Computed values

Formula, System, Theory, Remark, avg. bond length (stretching bonds) [Å], Cartesian force constant of the bonded pair projected onto the bond axis [eV/Å²]
OH-terminated α-cristobalite SiO₂(101) with 4.9 single Si-OH groups per nm², "band of the symmetric Si-C stretch of CH3 bonded to Si (mixed with the symmetric Si-O stretch of O bonded to two Si; motion of the slab's own bonds; one mode per cell) at the reacting site after the step O-H* + SiMe3Cl → O-SiMe2Cl* + CH4, slab model with a cell area of 1.6 nm²", r2SCAN+rVV10, the product may have lower forms, 1.841, 16.4
β-Si3N4(0001) with 6.0 NH2 and 6.0 NH per nm², "band of the Si-N stretch of NH2 bonded to Si (mixed with the motion of the slab's own bonds; the higher in wavenumber of 2 such; 2 modes per cell) at the reacting site before the step N-H* + N-Hf(NH2)3* → (N)2Hf(NH2)2* + NH3 (earlier: HfCl4 binds at N-H and loses Cl as HCl, then NH3 replaces the grafted group's Cl with NH2, releasing HCl (three times)), 1.5 nm² cell", r2SCAN+rVV10, -, 1.719, 20.7